{"formula": "orthorhombic PbZrO3", "case": "point defect Bi_{Pb}, at the 4h position with 8 O nearest neighbours, average bond length 2.73 Å", "xc": "DFT-r2SCAN", "remark": "this charge state isn't settled", "net atomic charge of Bi from Bader analysis, defect charge state +3 [e]": 1.94, "net atomic charge of Bi from Bader analysis, defect charge state +1 [e]": 1.93, "net atomic charge of Bi from Bader analysis, defect charge state -5 [e]": -0.82}